xenotime-type LuO4P, uniaxially strained by +3% along [001] by r²SCAN → average Poisson strain -0.946 %
Ga2Se2Te (I41md, tetragonal), uniaxially strained by +0.5% along [001] by r²SCAN → average Poisson strain -0.080 %
tetragonal LaNbO4, uniaxially strained by -1.5% along [001] by r²SCAN → average Poisson strain 0.350 %
YScAlN3 (P3m1), -2% uniaxial strain along [0001] by GGA-PBEsol → average Poisson strain 0.420 %
F6Li2MoNa (R-3, rhombohedral), uniaxially strained by -1.5% along [0001] by HSE → average Poisson strain 0.500 %
C4Si3Ti (P3m1, trigonal), uniaxially strained by +0.8% along [1-100] by r²SCAN → average Poisson strain -0.138 %
Al3O6Y (R3, rhombohedral), uniaxially strained by +0.75% along [0001] by r²SCAN → average Poisson strain -0.129 %
Al5AsN2P2 (R3m, rhombohedral), uniaxially strained by -1% along [1-100] by r²SCAN → average Poisson strain 0.279 %
Cs2CoS2F (P-3m1), +2.25% uniaxial strain along [0001] by r²SCAN → average Poisson strain -0.453 %
D022 Ni3V, uniaxially strained by +0.8% along [001] by r²SCAN → average Poisson strain -0.279 %
AgLaLi2P2 (P-3m1, trigonal), uniaxially strained by +1.5% along [0001] by HSE → average Poisson strain -0.295 %
AgAlMo2Ru4 (R-3m, rhombohedral), uniaxially strained by -3.6% along [0001] by r²SCAN → average Poisson strain 1.111 %
AgAlTe2 (I-42d), +1.6% uniaxial strain along [110] by r²SCAN → average Poisson strain -0.542 %
BeSeTeZn (R3m, rhombohedral), uniaxially strained by +1.5% along [1-100] by r²SCAN → average Poisson strain -0.356 %
TiAuIn2 (P4/mmm), -2.4% uniaxial strain along [001] by r²SCAN → average Poisson strain 0.889 %
PtSe2Te2Zr (P3m1, trigonal), uniaxially strained by +1.5% along [11-20] by r²SCAN+D3(BJ) → average Poisson strain -0.445 %
Hg3SSe2 (P3m1, trigonal), uniaxially strained by -2.4% along [11-20] by r²SCAN → average Poisson strain 0.883 %
Ir2Mn (Cmmm, orthorhombic), uniaxially strained by +1.2% along [010] by r²SCAN → average Poisson strain -0.351 %
CdZn3S3Te (P3m1), +1.5% uniaxial strain along [1-100] by HSE → average Poisson strain -0.436 %
Si3Ge2Sn (I-4m2), -3.6% uniaxial strain along [001] by r²SCAN → average Poisson strain 1.070 %